Computed values

isolated Cu adatom on Cu(100) with 0.25 ML of Au substituted into the surface layer | transition-state theory on r²SCAN+rVV10 (remark: not checked against measurements; the added element's arrangement is assumed; the prefactor is assumed, and may be tenfold off) | rate constant k_ex(25 °C) per path for exchange with a surface atom 390 s⁻¹ | rate constant k_ex(100 °C) per path for exchange with a surface atom 40000 s⁻¹ | rate constant k_ex(250 °C) per path for exchange with a surface atom 7.6e+06 s⁻¹ | rate constant k_ex(400 °C) per path for exchange with a surface atom 1.4e+08 s⁻¹
SrNbO3 (#62), structure optimized with r2SCAN, axes chosen so that b > c > a | DFT (PBEsol) | ρ₀λ product along a (constant mean free path approximation) 14.7 ×10⁻¹⁶ Ω m² | ρλ along the b axis at constant λ 14.9 ×10⁻¹⁶ Ω m² | product of bulk resistivity and electron mean free path for current along c, with constant mean free path 14.9 ×10⁻¹⁶ Ω m² | ρ·λ (constant-MFP model, with ρ taken as 3/Tr σ) 14.8 ×10⁻¹⁶ Ω m²
amorphous In-Zn oxide (In:Zn = 1:3), O atom (bonded to 1 In and 3 Zn; 2.78 Å from the defect) at interstitial H (charge +1; as a hydroxyl; nearest metals Zn at 2.4 Å, Zn at 2.5 Å, Zn at 2.5 Å, Zn at 2.5 Å and In at 2.6 Å) | r2SCAN meta-GGA (remark: not checked against measurements; a learned potential made the glass; without the cell's charged background, about 0.2 eV higher per unit of positive charge; with the core hole its sign may differ) | initial-state O 1s binding energy relative to the average for oxygen in the defect-free film -0.08 eV | initial-state chemical shift of the O 1s XPS binding energy from the same atom's defect-free value -0.05 eV
theta-aluminium oxide, gallium interstitial migration, path: the lowest for long-range travel along one line, charge +1 | HSE06 hybrid DFT (remark: not checked against measurements) | migration energy ΔE_m 0.64 eV